Calculations on rock-salt CaTe with GGA-PBEsol yield an electron effective mass m* of 0.33 m_0.
With LAK, we obtain for B₆O [No. 166] ((0001) plane strained biaxially by -1%) an electron effective mass m* of 0.32 m_0.
Calculations on Ba₂AsCl [No. 166] (same cell size and shape as Ba₂PCl) with r²SCAN yield an electron effective mass m* of 0.45 m_0.
With GGA-PBEsol, we obtain for rorisite (CaFCl) [P4/nmm] (-3% biaxial strain in the (001) plane) an electron effective mass m* of 0.64 m_0.